Calculated properties

H interstitial close to the Si(001)/SiO2 interface, on the a-SiO2 side, 0.4 Å from interface 1, bonds: 1 O at charge +1, 1 Si at charge -1 / DFT-HSE06 (remark: one site in one model) / total spin magnetization in charge state -1: 0.00 μ_B / nearest-neighbor distance of the H atom, to Si, charge state -1: 1.489 Å / intrinsic atomic orbital charge, H atom, q = -1: -0.17 e
metathesis reaction SiF4 + SiCl(CH3)3 → SiClF3 + SiF(CH3)3 in the gas phase / ωB97X-D3(BJ) / activation entropy ΔS‡ at 298 K and 1 bar for the singlet pathway from isolated reactants: -159.8 J/(mol K) / ΔZPVE from the separated reactants to the singlet TS: 2.6 kJ/mol